First-principles data

ωB97M-V//ωB97X-D3(BJ) predicts that O atom loss from gaseous SiF$_3$O to form SiF$_3$ (remark: not checked against measurements) has a bond dissociation energy (BDE) at 0 K of 5.01 eV.